DFT results

At the hybrid DFT (HSE06) level, TiSn9O20 in C2/m shows a theoretical energy band gap of 3.2 eV.
At the hybrid DFT (HSE06) level, monoclinic As2Se3 in P21/c shows a theoretical energy band gap of 2.0 eV. In experiments on As2Se3 (P21/c), the band gap is 1.85 eV.
At the hybrid DFT (HSE06) level, Cs3AsS4 in I-43m shows a theoretical energy band gap of 3.4 eV.
At the hybrid DFT (HSE06) level, Mn1 S1 Se4 Zn4 in Imm2, No. 44 shows a theoretical energy band gap of 2.7 eV.
At the hybrid DFT (HSE06) level, fluorite-type PtGa2 shows a theoretical energy band gap of 0.0 eV. As measured, it has a band gap of 0 eV (CaF2 type, a metal, no gap).
According to hybrid DFT (HSE06), monocalcium aluminate in P21/m, No. 11 has a theoretical energy band gap of 6.9 eV.
At the hybrid DFT (HSE06) level, Ge1 In2 Se4 in C2/m, No. 12 shows a theoretical energy band gap of 0.5 eV.
According to hybrid DFT (HSE06), BeAlSiO4(OH) in P21/c has a theoretical energy band gap of 7.6 eV.